| Compound | Space group | System | Functional | Remark | Result |
|---|---|---|---|---|---|
| (100) Pb₂Lu surface | I4/mmm, no. 139 | film thickness 11.5 Å | PET-OMAD-S (machine-learned potential) | - | surface formation energy 0.73 J m⁻² |
| (110) CuIrHfSc surface | F4̄3m, no. 216 | film thickness 6.8 Å | HSE | - | work function φ 3.87 eV |
| Si4C | I41/amd | (101) surface, 10.4 Å film | r²SCAN | - | average DOS within approximately ±0.2 eV of the Fermi level 0.257 states/eV per atom |
| (100) MgCa₂Sr₂ surface | I4/mmm, no. 139 | film thickness 8.3 Å | r²SCAN | - | theoretical band gap Eg 0.00 eV |
| SrZnBiSb | C2/m | neutral Sr vacancy, 32-atom cell | B1WC | - | theoretical gap between the highest occupied and lowest unoccupied levels 0.000 eV |
| Zn₄Sn₄Te₃Se₅ | Cmm2, no. 35 | - | rev-vdW-DF2 | - | average distance between Te and its 4 nearest neighbours 2.937 Å |
| Rh5PtAl6 | Cmmm | neutral Rh vacancy (site 3 of 3), 36-atom cell, from the pure elements | r²SCAN | - | formation energy 1.98 eV |
| PtZrSe₄ | C2/m, no. 12 | neutral Pt self-interstitial (Ptᵢ), supercell size: 36 atoms, reference: pure elements | HSE06+D3(BJ) | doubtful: it includes the strain energy of another functional's geometry | formation energy 0.73 eV |